Computed values

Task: estimate the HSE result for Ho2SeS2 (C2, no. 5) (remark: 4f levels left out).
Answer: calculated Eg (direct) 3.24 eV

Q: What does PBEsol against the same mixture give for NaBa2CuO4 (I4/mmm, no. 139) (compare: mixture)?
A: The E(compound) − E(competing-phase mixture) in PBEsol is -32 meV/atom.

Q: What does r2SCAN+U give for MgMnSi2O6 (C2/c, no. 15)?
A: The net spin moment is 0.00 Bohr magnetons per atom.

Task: estimate the r²SCAN result for Rb2AgF4 (I4/mmm, no. 139).
Answer: volume per atom 19.0 Å³ per atom

Task: estimate the r²SCAN result for La3B2N4 (Immm, no. 71).
Answer: calculated electronic band gap 0.00 eV

Q: What does HSEsol give for KNbS3 (Cmcm, no. 63)?
A: The formation enthalpy is -1.18 eV per atom.

Task: estimate the r2SCAN+rVV10 result for NaTlS (P21/m).
Answer: energy above the lowest-energy combination of other phases 15 meV/atom

Q: What does r²SCAN give for Mg2SiN3 (Cmc2_1, no. 36)?
A: The net spin moment is 0.17 Bohr magnetons per atom.

Q: What does HSE give for RbMgP (P4/nmm)?
A: The formation enthalpy is -0.71 eV per atom.

Q: What does r²SCAN give for ordered Au2Se0.5S0.5 (P-43m, no. 215)?
A: The electronic contribution to the dielectric constant from r2SCAN is 6.68.

Task: estimate the r²SCAN result for ScZrTaB6 (P-6m2, no. 187).
Answer: formation enthalpy -0.98 eV per atom

Q: What does r2SCAN+rVV10 give for CsVI3 (P6_3/mmc, no. 194)?
A: The net spin moment is 0.00 Bohr magnetons per atom.